DFT results

BaTa2O6 (barium metatantalate) (space group Pbam), positive charge carriers (holes)
functional: r2SCAN + SOC
thermoelectric power (TEP) at 900 K with doping of 1e+18 per cubic centimetre: 803 uV/K
thermoelectric power (TEP) at 900 K with doping of 1e+19 per cubic centimetre: 605 uV/K
thermoelectric power (TEP) at 900 K with doping of 1e+20 per cubic centimetre: 407 uV/K
thermoelectric power (TEP) at 900 K with doping of 1e+21 per cubic centimetre: 214 uV/K

BeCdSi2P4 (space group I-4), positive charge carriers (holes)
functional: HSE06 + SOC
thermoelectric power (TEP) at 900 K with doping of 1e+18 per cubic centimetre: 725 uV/K
thermoelectric power (TEP) at 900 K with doping of 1e+19 per cubic centimetre: 527 uV/K
thermoelectric power (TEP) at 900 K with doping of 1e+20 per cubic centimetre: 334 uV/K
thermoelectric power (TEP) at 900 K with doping of 1e+21 per cubic centimetre: 168 uV/K

HIO3 (space group P212121), electrons
functional: r2SCAN + SOC
thermoelectric power (TEP) at 900 K with doping of 1e+18 per cubic centimetre: -695 uV/K
thermoelectric power (TEP) at 900 K with doping of 1e+19 per cubic centimetre: -497 uV/K
thermoelectric power (TEP) at 900 K with doping of 1e+20 per cubic centimetre: -301 uV/K
thermoelectric power (TEP) at 900 K with doping of 1e+21 per cubic centimetre: -131 uV/K

CaGa2O4 (monocalcium gallate) (space group Pna21), positive charge carriers (holes)
functional: r2SCAN + SOC
remark: The holes are so heavy that they may hop rather than move in bands, which the calculation assumes
thermoelectric power (TEP) at 900 K with doping of 1e+18 per cubic centimetre: 856 uV/K
thermoelectric power (TEP) at 900 K with doping of 1e+19 per cubic centimetre: 658 uV/K
thermoelectric power (TEP) at 900 K with doping of 1e+20 per cubic centimetre: 459 uV/K
thermoelectric power (TEP) at 900 K with doping of 1e+21 per cubic centimetre: 261 uV/K

HfSeS (space group P3m1), electron transport
functional: r2SCAN + SOC
remark: The undoped crystal's own electrons and holes change the coefficient by 10 μV/K or more up to 10¹⁸ per cm³ at 900 K, and the second set's often at heavier doping and lower temperature too. Those values hang on the gap, and on giving electrons and holes the same relaxation time. r2SCAN usually makes a gap too narrow. HSE06 gives these bands a gap of 1.28 eV
thermoelectric power (TEP) at 900 K with doping of 1e+18 per cubic centimetre: -390 uV/K
thermoelectric power (TEP) at 900 K with doping of 1e+19 per cubic centimetre: -546 uV/K
thermoelectric power (TEP) at 900 K with doping of 1e+20 per cubic centimetre: -358 uV/K
thermoelectric power (TEP) at 900 K with doping of 1e+21 per cubic centimetre: -170 uV/K

RbSnIO6 (space group P6322), positive charge carriers (holes)
functional: r2SCAN + SOC
remark: The holes are so heavy that they may hop rather than move in bands, which the calculation assumes
thermoelectric power (TEP) at 900 K with doping of 1e+18 per cubic centimetre: 858 uV/K
thermoelectric power (TEP) at 900 K with doping of 1e+19 per cubic centimetre: 660 uV/K
thermoelectric power (TEP) at 900 K with doping of 1e+20 per cubic centimetre: 462 uV/K
thermoelectric power (TEP) at 900 K with doping of 1e+21 per cubic centimetre: 264 uV/K

CsGaS2-mC16, positive charge carriers (holes)
functional: HSE06 + SOC
thermoelectric power (TEP) at 900 K with doping of 1e+18 per cubic centimetre: 822 uV/K
thermoelectric power (TEP) at 900 K with doping of 1e+19 per cubic centimetre: 623 uV/K
thermoelectric power (TEP) at 900 K with doping of 1e+20 per cubic centimetre: 425 uV/K
thermoelectric power (TEP) at 900 K with doping of 1e+21 per cubic centimetre: 231 uV/K

jadeite (NaAlSi2O6), electron transport
functional: r2SCAN + SOC
thermoelectric power (TEP) at 900 K with doping of 1e+18 per cubic centimetre: -531 uV/K
thermoelectric power (TEP) at 900 K with doping of 1e+19 per cubic centimetre: -335 uV/K
thermoelectric power (TEP) at 900 K with doping of 1e+20 per cubic centimetre: -153 uV/K

SrHf(BO3)2 (space group R-3), electron transport
functional: r2SCAN + SOC
thermoelectric power (TEP) at 900 K with doping of 1e+18 per cubic centimetre: -790 uV/K
thermoelectric power (TEP) at 900 K with doping of 1e+19 per cubic centimetre: -592 uV/K
thermoelectric power (TEP) at 900 K with doping of 1e+20 per cubic centimetre: -394 uV/K
thermoelectric power (TEP) at 900 K with doping of 1e+21 per cubic centimetre: -198 uV/K

3R-molybdenum(IV) telluride (space group R3m), positive charge carriers (holes)
functional: HSE06 + SOC
thermoelectric power (TEP) at 900 K with doping of 1e+18 per cubic centimetre: 610 uV/K
thermoelectric power (TEP) at 900 K with doping of 1e+19 per cubic centimetre: 526 uV/K
thermoelectric power (TEP) at 900 K with doping of 1e+20 per cubic centimetre: 332 uV/K
thermoelectric power (TEP) at 900 K with doping of 1e+21 per cubic centimetre: 155 uV/K

Tl3TaSe4 (thallium tantalum selenide) (space group I-43m), electron transport
functional: HSE06 + SOC
thermoelectric power (TEP) at 900 K with doping of 1e+18 per cubic centimetre: -713 uV/K
thermoelectric power (TEP) at 900 K with doping of 1e+19 per cubic centimetre: -515 uV/K
thermoelectric power (TEP) at 900 K with doping of 1e+20 per cubic centimetre: -322 uV/K
thermoelectric power (TEP) at 900 K with doping of 1e+21 per cubic centimetre: -149 uV/K

GaNb3O9 (space group Pmc21), electrons
functional: r2SCAN + SOC
thermoelectric power (TEP) at 900 K with doping of 1e+18 per cubic centimetre: -752 uV/K
thermoelectric power (TEP) at 900 K with doping of 1e+19 per cubic centimetre: -554 uV/K
thermoelectric power (TEP) at 900 K with doping of 1e+20 per cubic centimetre: -356 uV/K
thermoelectric power (TEP) at 900 K with doping of 1e+21 per cubic centimetre: -161 uV/K